Computed values

When cubic SbTiO3 in Pm-3m, no. 221 (under an applied pressure of 4 GPa) is calculated with LDA, the volume is 11.4 Å3/atom.
When orthorhombic SnMo3S8 in Imm2, no. 44 is calculated with PBE+D3(BJ), the volume is 18.5 Å3/atom.
We ran LDA on NaZnCO3F in P-6m2 and found that its volume is 10.6 Å3/atom.
When monoclinic SrLa2HfO6 in P2_1/c, no. 14 is calculated with LDA, the volume is 14.6 Å3/atom.